First-principles data

SnGe₄Se₆ [C2/m] by GGA-PBEsol → longitudinal sound velocity v_l (polycrystalline) 3.683 km s⁻¹, polycrystalline shear wave velocity 2.107 km s⁻¹, Θ_D (elastic) 245.3 K
rock-salt aluminum nitride by PET-OMAD-S (machine-learned potential) → longitudinal sound velocity v_l (polycrystalline) 11.55 km s⁻¹, polycrystalline shear wave velocity 7.354 km s⁻¹, Θ_D (elastic) 1190 K; vs experiment: AlN (P63mc): longitudinal speed of sound 11350 m/s; AlN (hexagonal, P63mc): Debye temperature 903 K (from elastic constants, from single-crystal elastic constants); AlN (wurtzite, P63mc): transverse speed of sound 6333 m/s
CaCu₄Cd [F-43m] by MACE-MPA-0 (machine-learned potential) → longitudinal sound velocity v_l (polycrystalline) 4.152 km s⁻¹, polycrystalline shear wave velocity 2.169 km s⁻¹, Θ_D (elastic) 286.4 K
ScZrRhCu [F-43m] by PET-OMAD-S (machine-learned potential) → longitudinal sound velocity v_l (polycrystalline) 4.948 km s⁻¹, polycrystalline shear wave velocity 2.317 km s⁻¹, Θ_D (elastic) 303.5 K
LiYAuIn [F-43m] by PET-OMat-S (machine-learned potential) → longitudinal sound velocity v_l (polycrystalline) 3.862 km s⁻¹, polycrystalline shear wave velocity 2.164 km s⁻¹, Θ_D (elastic) 263.2 K
Ca2Ga3Al [Cm] by GGA-PBEsol → longitudinal sound velocity v_l (polycrystalline) 4.985 km s⁻¹, polycrystalline shear wave velocity 2.960 km s⁻¹, Θ_D (elastic) 354.8 K
B₄PAsSb₂ [Amm2] by GGA-PBEsol → longitudinal sound velocity v_l (polycrystalline) 7.034 km s⁻¹, polycrystalline shear wave velocity 4.445 km s⁻¹, Θ_D (elastic) 590.1 K
Sc₄Bi₂AsTe [Cmmm] by GGA-PBEsol → longitudinal sound velocity v_l (polycrystalline) 4.278 km s⁻¹, polycrystalline shear wave velocity 2.429 km s⁻¹, Θ_D (elastic) 278.0 K
Na2InAlSe3S [P1] by GGA-PBEsol → longitudinal sound velocity v_l (polycrystalline) 3.299 km s⁻¹, polycrystalline shear wave velocity 1.552 km s⁻¹, Θ_D (elastic) 173.8 K
ScTiCo₄ [F-43m] by PET-OMat-S (machine-learned potential) → longitudinal sound velocity v_l (polycrystalline) 5.436 km s⁻¹, polycrystalline shear wave velocity 3.006 km s⁻¹, Θ_D (elastic) 425.4 K
Ca₂Pt₂Sn [Immm] by GGA-PBEsol → longitudinal sound velocity v_l (polycrystalline) 3.945 km s⁻¹, polycrystalline shear wave velocity 2.062 km s⁻¹, Θ_D (elastic) 244.8 K
Li₂SrSnTe₃Se [Cm] by GGA-PBEsol → longitudinal sound velocity v_l (polycrystalline) 2.978 km s⁻¹, polycrystalline shear wave velocity 1.594 km s⁻¹, Θ_D (elastic) 172.2 K
Zr₂MoPd [Fm-3m] by PET-OMat-S (machine-learned potential) → longitudinal sound velocity v_l (polycrystalline) 5.069 km s⁻¹, polycrystalline shear wave velocity 2.541 km s⁻¹, Θ_D (elastic) 320.8 K
YAg₅ [F-43m] by MACE-MPA-0 (machine-learned potential) → longitudinal sound velocity v_l (polycrystalline) 3.752 km s⁻¹, polycrystalline shear wave velocity 1.892 km s⁻¹, Θ_D (elastic) 232.5 K
ordered AlSb₀.₆₂₅As₀.₃₇₅ [R3] by PET-OMAD-S+D3(BJ) (machine-learned potential) → longitudinal sound velocity v_l (polycrystalline) 4.406 km s⁻¹, polycrystalline shear wave velocity 2.308 km s⁻¹, Θ_D (elastic) 269.1 K
Fe₄Co₂Al₃Si₃ [Imm2] by HSE → longitudinal sound velocity v_l (polycrystalline) 8.424 km s⁻¹, polycrystalline shear wave velocity 5.030 km s⁻¹, Θ_D (elastic) 757.9 K
B₄As₃P [P-43m] by PET-OMAD-S (machine-learned potential) → longitudinal sound velocity v_l (polycrystalline) 7.838 km s⁻¹, polycrystalline shear wave velocity 4.881 km s⁻¹, Θ_D (elastic) 679.5 K
AuZnIn [F-43m] by PET-OMAD-S (machine-learned potential) → longitudinal sound velocity v_l (polycrystalline) 3.054 km s⁻¹, polycrystalline shear wave velocity 1.010 km s⁻¹, Θ_D (elastic) 124.9 K
WNi₃ [Pm-3m] by MACE-MPA-0 (machine-learned potential) → longitudinal sound velocity v_l (polycrystalline) 4.884 km s⁻¹, polycrystalline shear wave velocity 2.258 km s⁻¹, Θ_D (elastic) 330.8 K
MgHfF₆ [Fm-3m] by PET-MAD-S 1.6 (machine-learned potential) → longitudinal sound velocity v_l (polycrystalline) 5.628 km s⁻¹, polycrystalline shear wave velocity 3.084 km s⁻¹, Θ_D (elastic) 408.6 K
ordered Ga₀.₅Al₀.₅As₀.₇₅Sb₀.₂₅ [C2] by GGA-PBEsol → longitudinal sound velocity v_l (polycrystalline) 4.998 km s⁻¹, polycrystalline shear wave velocity 2.854 km s⁻¹, Θ_D (elastic) 326.6 K
Zr₄AlN₃ [Pm-3m] by MACE-MPA-0 (machine-learned potential) → longitudinal sound velocity v_l (polycrystalline) 6.939 km s⁻¹, polycrystalline shear wave velocity 3.956 km s⁻¹, Θ_D (elastic) 538.5 K
Y2PdSn3 [Cm] by GGA-PBEsol → longitudinal sound velocity v_l (polycrystalline) 3.990 km s⁻¹, polycrystalline shear wave velocity 1.981 km s⁻¹, Θ_D (elastic) 231.3 K
BaAg₂AlSn [Imm2] by GGA-PBEsol → longitudinal sound velocity v_l (polycrystalline) 3.498 km s⁻¹, polycrystalline shear wave velocity 1.701 km s⁻¹, Θ_D (elastic) 196.2 K
LiZrIrPb [F-43m] by PET-OMat-S (machine-learned potential) → longitudinal sound velocity v_l (polycrystalline) 4.141 km s⁻¹, polycrystalline shear wave velocity 2.199 km s⁻¹, Θ_D (elastic) 280.1 K
GaAl₃N₃P [Amm2] by HISS → longitudinal sound velocity v_l (polycrystalline) 9.006 km s⁻¹, polycrystalline shear wave velocity 5.160 km s⁻¹, Θ_D (elastic) 734.2 K
ZrSn₆ [Fm-3m] by GGA-PBEsol → longitudinal sound velocity v_l (polycrystalline) 3.435 km s⁻¹, polycrystalline shear wave velocity 1.444 km s⁻¹, Θ_D (elastic) 163.9 K
SnSi4Ge2C [Cm] by GGA-PBEsol → longitudinal sound velocity v_l (polycrystalline) 6.046 km s⁻¹, polycrystalline shear wave velocity 3.388 km s⁻¹, Θ_D (elastic) 420.9 K
Zn₆HfO₈ [Fm-3m] by MACE-MPA-0 (machine-learned potential) → longitudinal sound velocity v_l (polycrystalline) 5.438 km s⁻¹, polycrystalline shear wave velocity 2.581 km s⁻¹, Θ_D (elastic) 386.8 K
MnOs₂Al₃ [Cmmm] by GGA-PBEsol → longitudinal sound velocity v_l (polycrystalline) 5.637 km s⁻¹, polycrystalline shear wave velocity 3.145 km s⁻¹, Θ_D (elastic) 439.2 K
AlAsO4 [F-43m] by PET-OMAD-S (machine-learned potential) → longitudinal sound velocity v_l (polycrystalline) 8.014 km s⁻¹, polycrystalline shear wave velocity 3.591 km s⁻¹, Θ_D (elastic) 440.2 K
Sc₂Cu₂Zn [Immm] by GGA-PBEsol → longitudinal sound velocity v_l (polycrystalline) 4.992 km s⁻¹, polycrystalline shear wave velocity 2.401 km s⁻¹, Θ_D (elastic) 316.9 K